DFT results

When the (110) face of CaLaNiCu in No. 38 (7.1 Å thick) is calculated with optPBE-vdW (remark: doubtful: it includes the strain energy of another functional's geometry), the γ_surf is 0.85 J/m^2.
We ran PBEsol on the (001) face of Ba2Sr3Ca4 in No. 12 (8.6 Å thick) and found that its γ_surf is 0.44 J/m^2.
When the (110) surface of Ba2YNbO6 in Fm-3m (8.9 Å film) is calculated with AM05 (remark: doubtful: it includes the strain energy of another functional's geometry), the γ_surf is 1.31 J/m^2.
When the (110) surface of RbUAuSe3 in Cmcm (7.9 Å film) is calculated with r2SCAN+SOC (remark: doubtful: it includes the strain energy of another functional's geometry), the γ_surf is 0.45 J/m^2.
We ran PBEsol on the (110) face of ScAg2Zn in No. 99 (4.7 Å thick) and found that its γ_surf is 1.09 J/m^2.
We ran PET-OMat-S (machine-learned potential) on the (100) face of Rb2PtTe2 in No. 71 (10.0 Å thick) and found that its γ_surf is 0.57 J/m^2.
When the (100) surface of CaZn3Ge2 in C2/m (21.5 Å film) is calculated with r2SCAN+rVV10, the γ_surf is 1.09 J/m^2.
When the (10-10) face of Sc6WSb2 in No. 189 (19.6 Å thick) is calculated with r2SCAN+SOC (remark: doubtful: it includes the strain energy of another functional's geometry), the γ_surf is 1.04 J/m^2.